Calculated properties

DFT (PBEsol) run on rhombohedral lanthanum iron oxide, -1% uniaxial strain along [11-20] finished: calculated band gap = 0.00 eV
TASK run on CoNb2O6 [C2/m] finished: calculated band gap = 0.86 eV